Calculated properties

1. amorphous ternary oxide containing indium and zinc in a mole ratio of 1 to 3, Zn atom (bonded to 4 O; 3.72 Å from the defect) at an O vacancy (charge +2; the missing O was bonded to 1 In and 3 Zn; nearest metals Zn at 1.9 Å, In at 2.6 Å, Zn at 2.7 Å, Zn at 2.7 Å and Zn at 3.1 Å): DFT-r2SCAN (remark: such values missed their lab check; a learned potential made the glass; the sign means little, as η is near 1) ⁶⁷Zn quadrupolar coupling constant C_Q -18.5 MHz, quadrupolar asymmetry parameter η_Q 0.96
2. H in-diffusion saddle point at the (111)-oriented Cu surface, the most weakly bound atom of an adsorbed layer of 15.8 H atoms/nm² (8 per cell), with the others left on the surface, between its most stable site up to 2.15 Å deep and that 2.15 to 4.3 Å deep: rev-vdW-DF2 (remark: the saddle leads to a state with another adatom moved) maximum host-atom displacement induced by all H atoms in the cell 0.32 Å, host-lattice strain energy per cell due to all H atoms 0.53 eV
3. the reaction Mo(PhEt)2* + O* → Mo(cyclo[C(CHCH3)CHCHCHCHCH])(PhEt)* + OH* on Mo(321), PhEt: ethylbenzene: harmonic transition-state theory on r²SCAN+rVV10//rev-vdW-DF2 (remark: the same calculation in rev-vdW-DF2 missed its lab check on barriers; the barrier may be too low, as DFT didn't follow the whole path) base-10 logarithm of the per-site forward rate constant in s⁻¹ at 200 °C and unit coverages -1.4, base-10 logarithm of the per-site forward rate constant in s⁻¹ at 300 °C and unit coverages 1.1, base-10 logarithm of the per-site forward rate constant in s⁻¹ at 400 °C and unit coverages 2.8
4. m-HfO2, substitutional Sn impurity at the Hf site next to H at an interstitial site (Sn_Hf–H_i), charge +1, atom: O with 1 H at 0.98 Å, 1 Sn at 2.17 Å and 2 Hf at 2.20 to 2.27 Å, 1.0 Å from the defect: r²SCAN ΔSCF (remark: such values missed their lab check) O 1s binding energy shift with respect to the corresponding site in the pristine bulk 2.63 eV, O 1s XPS chemical shift vs. the mean of all oxygen sites in the defect-free crystal 2.39 eV, O 1s initial-state CLS vs. the equivalent site in defect-free bulk 2.06 eV, final-state relaxation contribution to the O 1s BE shift from the perfect-lattice value at the same site 0.57 eV
5. Ru (P6_3/mmc, no. 194), solute element Mo at the (0001)-oriented free surface, unreconstructed, with the A step (close-packed, with a square microfacet), on the vicinal (01-19) surface with terraces 10.5 Å wide on average, between A and B steps in turn, one Mo per 8.1 Å of step, with Mo in place of a step-edge Ru atom: RPBE on rescaled PBEsol geometries atomic magnetic moment of molybdenum 0.0 Bohr magnetons
6. a regular O atom near the interface of amorphous Al2O3 on amorphous InGaZnO4, 5.1 Å into the amorphous Al2O3 from interface 2, total charge +1, reaction: O-H → H on another O, sought towards the channel's middle: HSE06 + transition-state theory with a kT/h prefactor (remark: one path at one site in one model; not checked against measurements) common logarithm of the zero-point-corrected back-reaction rate in s⁻¹ at 125 °C -0.2, common logarithm of the zero-point-corrected back-reaction rate in s⁻¹ at 400 °C 5.4
7. BN (F-43m, no. 216), substitutional As impurity at the N site (As_N), neutral: PBEsol (partly with r²SCAN force constants) + T-matrix (remark: not checked against measurements) frequency of resonant phonon scattering 8.1 THz
8. H3PO4-mediated Si–O bond cleavage of Si(OH)3-OH in water, 3 further explicit waters, etchant at 1 mol/L, associative path: ωB97M-V/C-PCM//B3LYP-D4 (remark: this method missed its lab check) Gibbs free energy barrier at 25 °C (largest rise from the reactants or any preceding minimum) 61.5 kJ mol⁻¹, log₁₀(k_TST/s⁻¹) per bond (25 °C, [etchant] = 1 M) 2.0
9. perovskite-type CaTiO3 in which zirconium replaces 4 of the titanium atoms in 8 formula units, one quasi-random cell, stress-free, space group P1, pseudocubic axes a ≤ b ≤ c, single domain at 0 K and fixed strain: r²SCAN+rVV10 with PBEsol's Born charges and ε∞ (remark: this method missed its lab check; the cell is polar, so this may be a frozen ferroelectric's response; r2SCAN+rVV10 overestimates undoped CaTiO3's permittivity) average static permittivity ⟨ε_s⟩ 52.3, static relative permittivity along the a axis 66.8, b-axis static dielectric constant 46.7, static k value in the c direction 43.4
10. Rh2Al5 (P63/mmc): RPBE//rev-vdW-DF2 formation energy per atom -0.73 eV/atom
11. single Cs atom on freestanding monolayer h-BN with a tetravacancy (one N and its three nearest neighbours missing), at the transition state for passing through: r²SCAN+rVV10 distance from the sheet's mid-plane 0.16 Å, net Bader charge of Cs 0.95 e, Hirshfeld spin moment of Cs 0.07 Bohr magnetons, total spin magnetic moment 1 Bohr magnetons, shortest Cs-N distance 2.60 Å, shortest Cs-B distance 2.96 Å
12. the aqueous oxidation of the Ge-Si bond of GeH2(SiH3)-SiH3 (a cluster model of SiGe) by H2O2 with NH3, 3 further explicit waters, etchant at 1 mol/L, its parts already together, multistep oxidation: ωB97M-V/SMD//B3LYP-D4 (remark: this method missed its lab check; the vibrations don't confirm a saddle) electronic energy of the third transition state relative to the separated reactants (Ge-O forms, O-O breaks and 2 H transfers) 20.6 kJ/mol